| Compound | Space group | System | Functional | Result |
|---|---|---|---|---|
| TiCoNiSi6 | P3m1 | -1% uniaxial strain along [1-100] | AM05 | strain energy per atom 0.546 meV atom⁻¹; applied uniaxial stress (σ > 0 for tension) -1.465 GPa |
| MnCu7Bi4 | Amm2 | - | DFT-PBE | net magnetic moment μ 0.28 μ_B/atom |